Computed values

According to DFT-r2SCAN, MgCoGe (No. 129) has an elastic stiffness c33 of 173.7 GPa, an elastic stiffness c44 of 44.63 GPa, a polycrystalline Poisson's ratio ν (Hill average) of 0.264, a longitudinal wave speed c_L in a polycrystal of 5.651 km/s, a transverse sound velocity v_t of the polycrystalline aggregate of 3.202 km/s and a Debye temperature derived from elastic moduli of 428.4 K.

According to DFT-HSE06, PtNi₂CuRu₄ (No. 99) has an elastic stiffness c33 of 328.4 GPa, an elastic stiffness c44 of 176.4 GPa, a polycrystalline Poisson's ratio ν (Hill average) of 0.306, a longitudinal wave speed c_L in a polycrystal of 5.829 km/s, a transverse sound velocity v_t of the polycrystalline aggregate of 3.081 km/s and a Debye temperature derived from elastic moduli of 439.7 K.